PtZn4 (Cmcm, #63) by r²SCAN -> current spin polarization (I_maj − I_min)/(I_maj + I_min) 0.00 %, minimum plasma energy ħω_p over all directions 4.81 eV, ħω_p (largest principal component) 7.42 eV, electron mean free path–resistivity product λρ_0 12.8 10⁻¹⁶ Ω m², ρλ along the best axis 9.7 10⁻¹⁶ Ω m², ρ × λ (worst-case axis) 18.9 10⁻¹⁶ Ω m²